Formula	Space group	Method	Imaginary part of the interband dielectric function at 3 eV	Imaginary part of the interband dielectric function at 5 eV
orthorhombic Ca$_{2}$Ir$_{2}$Al	Immm, #71	r²SCAN	10	5.3